First-principles data

Calculations on Pt$_{3}$Co$_{4}$Fe$_{7}$ [P4/mmm] with DFT-PBE yield a formation energy of -0.12 eV/atom.

Calculations on YScO$_{3}$ [P3m1] with DFT (r2SCAN) yield a formation energy of -3.80 eV/atom.